First-principles data

[DFT (r2SCAN)] additional O atom in a-Ta4N5, average over simulation cells (remark: not checked against measurements; a most stable site has a host atom moved to another place, and a lower one may have been missed; a learned potential made the glass): zero-point correction to the solution energy at the most stable site (from triplet O2 gas) = 0.03 eV
[DFT (r2SCAN)] an extra F atom in amorphous Ti35Al15N50, mean over cells (remark: not checked against measurements; a most stable site has a host atom moved to another place, and a lower one may have been missed; a learned potential made the glass): zero-point correction to the solution energy at the most stable site (from F2 gas) = 0.03 eV